Computed values

- α-cristobalite SiO2(101) with 4.9 single silanols per nm², band of the torsion of OH bonded to Si (one mode per cell) at the reacting site after the step O-H* + Mo(NtBu)2(NMe2)2 → O-Mo(NtBu)2(NMe2)* + HNMe2, 1.6 nm² cell: r²SCAN+rVV10 (remark: not checked against measurements; the product may have lower forms) infrared intensity per cell for polarization perpendicular to the surface 3.6 km/mol
- otherwise hydrogen-saturated 2×1 silicon (001) surface, band of the umbrella of SiH3 bonded to Si (one mode per cell) at the reacting site after the step Si2H6(g) → Si2H5* + H* (at the two atoms of one dimer (bare Si and bare Si)), 2.4 nm² cell: r²SCAN+rVV10 (remark: not checked against measurements; this method's intensities are noisy on Si and Ge, and weak ones by twofold or more; the product may have lower forms) infrared intensity per cell for polarization perpendicular to the surface 5.4 km/mol